* oxygen vacancy near the a-HfO$_{2}$/a-SiO$_{2}$ interface, 5.5 Å into the amorphous SiO2 from interface 1: HSE (remark: one site in one model; shallow levels aren't counted) equilibrium trap charge state with E$_{F}$ at E$_{v}$ of a-HfO$_{2}$ 2 e, stable charge state at the CBM of amorphous HfO$_{2}$ 0.00 e